DFT results

tetragonal Tl2MnF6 (space group P4/nmm) | r²SCAN+U | calculated VBM–CBM gap 1.4 eV
orthorhombic RuP4 (space group C2221) | HSE06 | calculated direct band gap 1.97 eV; vs measured: RuP4 (r, CdP4 type, P21/c): band gap = 0.38 eV (powder, 300 to 500 K, thermal gap, twice the resistivity activation energy, resistivity vs temperature)
cubic RbFePdF6 (space group F-43m) | HSE06 | site magnetic moment (max.) 4.08 μB | magnetization 0.25 T
NaCu2W2Cl9 (space group P-6) | r2SCAN | formation enthalpy -1.0 eV atom⁻¹
monoclinic Hf2O3(OH)2 (space group P21/m) | HSE06 | cell volume per atom 10 Å³ per atom
cubic Cs3PO3S (space group P213) | r2SCAN | density ρ 4.17 g/cm3 | decomposition energy ΔEd (compound minus competing phases) 26 meV/atom | crystal binding energy relative to isolated atoms 4.19 eV atom⁻¹
Rb5Fe3Cl12 (space group Cm) | r²SCAN+U+rVV10 | formation enthalpy -1.7 eV atom⁻¹
orthorhombic U2Si (space group Pnma) | r2SCAN | density ρ 13.26 g/cm3 | crystal binding energy relative to isolated atoms 5.51 eV atom⁻¹ | density of states at the Fermi level 1.429 per eV per atom
trigonal MgMnP2O6 (space group P312), start: r²SCAN | G0W0@r²SCAN | r2SCAN+G0W0 band gap 7.05 eV | spin-conserving Eg^dir (G0W0/r²SCAN) 7.10 eV | spin splitting of the conduction band edge (r2SCAN+G0W0) 0.00 eV | energy separation between the spin-up and spin-down valence band maxima in single-shot GW starting from r2SCAN 0.00 eV
trigonal RbTl2Bi3Te6 (space group P-3m1) | r²SCAN+rVV10 | ΔEg at 1% in-plane tensile strain -51 meV
trigonal POF3 (space group P-3m1) | r²SCAN+D4 | calculated direct band gap 6.96 eV
trigonal ScMgAl2B2C2 (space group P3m1) | r2SCAN | formation enthalpy -0.4 eV atom⁻¹
orthorhombic EuCrReB6 (space group Imm2) | PBE | site magnetic moment (max.) 6.45 μB | magnetization 0.81 T | abs(P(EF)) 29 % | energy by which FM order is favored over the best competing order 2 meV per magnetic atom
rhombohedral Ge3As2Te3 (space group R3m) | r²SCAN+D4 | total magnetic moment per atom 0.0 μB/atom
RbInCrF4 (space group Cm) | r2SCAN | formation enthalpy -2.5 eV atom⁻¹
cubic Rb2NiI6 (space group Fm-3m) | r²SCAN+rVV10 | cell volume per atom 37 Å³ per atom